Computed values

With transition-state theory on optB88-vdW//r2SCAN+rVV10, we obtain for tetrakis(dimethylamido)hafnium adsorbed on a full inhibitor layer of methoxytrimethylsilane (bound by SiMe3(OMe) → SiC4H11O* + ½ H2; 2.5 per nm²) on clean Ru(0001) surface (1.57 nm² periodic slab, gas held at 10 Pa) (remark: not checked against measurements; with estimated vibrations) a log10 of the equilibrium fractional coverage by the intact molecule, ignoring reactions (250 °C) of -7.5.
Calculations on BCl3 on fluorinated alpha-Al2O3(0001) with 15.3 bridge-bonded F per nm² (coverage 0.73 × 10¹⁴ cm⁻², molecular state) with ωB97M-V//r2SCAN+rVV10 (remark: not checked against measurements) yield an adsorption energy (negative if bound) of -0.34 eV.